First-principles data

| Compound | Symmetry | Functional | Remark | Calculated band gap [eV] |
|---|---|---|---|---|
| Ba3Tm2O5F2 | I4/mmm, #139 | HSE | 4f levels left out | 5.3 |
| Mn3Pd4Ag | Pmmm, #47 | r²SCAN | - | 0.0 |
| Rb3NdAc2Te6 | C2/m, #12 | HSE | 4f levels left out | 2.3 |
| C4H6N14Ni | P-1 | HSE | - | 4.1 |
| C36H30I2P2Pd | P-1, #2 | HSE | - | 2.9 |
| CaYMn2O6 | Pmn21, #31 | r2SCAN+U | - | 0.0 |
| Ni2PtSn | P4/mmm | HSE | - | 0.0 |
| Er-211 (Er211) | - | r2SCAN+U | 4f levels left out | 2.1 |
| Mg14HfZn | P-6m2, #187 | r²SCAN | - | 0.0 |
| AuCrI4 | C2/c, #15 | r2SCAN+U+rVV10 | - | 1.1 |
| CuNiMn4Se8 | F-43m, #216 | HSE | - | 0.0 |
| Cm5O4(SeO3)2Cl3 | C2/m, #12 | r²SCAN | - | 3.1 |